At the rMS-RPBEl level, Cu2Ge(001) in P4/nmm (11.9 Å film) (remark: doubtful) shows an average DOS within approximately ±0.2 eV of the Fermi level of 0.392 states/eV per atom. At the MVS level, η-AuSn4(100) in Ccce (13.1 Å film) (remark: doubtful: the k-mesh, or the interpolation on it, may be too coarse) shows an average DOS within approximately ±0.2 eV of the Fermi level of 0.463 states/eV per atom. At the r2SCAN level, ScZrIrAg(110) in F-43m (7.0 Å film) shows an average DOS within approximately ±0.2 eV of the Fermi level of 0.715 states/eV per atom. According to r2SCAN, Ba2PdAu6Si(11-20) in R-3m (9.9 Å film) has an average DOS within approximately ±0.2 eV of the Fermi level of 0.253 states/eV per atom. At the r2SCAN level, Ba2CuN2(100) in I4/mmm (6.0 Å film) shows an average DOS within approximately ±0.2 eV of the Fermi level of 0.596 states/eV per atom. At the optPBE-vdW level, Cu2Ni3Ge2(10-11) in R-3m (10.1 Å film) shows an average DOS within approximately ±0.2 eV of the Fermi level of 0.623 states/eV per atom. At the PBEsol level, a (110)-cut slab of Ta5W4Ru (about 9 Å thick) shows an average DOS within approximately ±0.2 eV of the Fermi level of 0.787 states/eV per atom. At the r2SCAN level, the (100) surface of WMo2Co2 in I4mm (10.8 Å film) shows an average DOS within approximately ±0.2 eV of the Fermi level of 0.741 states/eV per atom, a degree of spin polarisation around EF of -21.71 % and a largest on-site spin moment of 1.801 μ_B. At the LDA level, L21 VCo2Ga(110) (4.0 Å film) shows an average DOS within approximately ±0.2 eV of the Fermi level of 1.238 states/eV per atom and a largest on-site spin moment of 0.000 μ_B. At the PBEsol level, Zr8N3O2(110) in C2/m (5.5 Å film) shows an average DOS within approximately ±0.2 eV of the Fermi level of 0.884 states/eV per atom. According to HSE06, MoCu4(110) in I4/mmm (3.6 Å film) has an average DOS within approximately ±0.2 eV of the Fermi level of 0.260 states/eV per atom. At the LDA level, MgYSn2 in I4/mmm shows an average DOS within approximately ±0.2 eV of the Fermi level of 0.445 states/eV per atom and a mean Fermi velocity ⟨vF⟩ of 6.452 10⁵ m/s. According to HSE06, Sc4ZrCu5(101) in P4/mmm (12.6 Å film) has an average DOS within approximately ±0.2 eV of the Fermi level of 0.546 states/eV per atom. At the r2SCAN level, the (101) surface of Ti6C2N in P42/mnm (8.7 Å film) shows an average DOS within approximately ±0.2 eV of the Fermi level of 0.675 states/eV per atom. At the PBEsol level, AuAsTe(010) in Cm (6.0 Å film) shows an average DOS within approximately ±0.2 eV of the Fermi level of 0.089 states/eV per atom. According to PBEsol, a (010)-cut slab of VHf3NbC5 (about 9 Å thick (on the ordered crystal's own axes), with Ta for the outermost Nb) has an average DOS within approximately ±0.2 eV of the Fermi level of 0.227 states/eV per atom.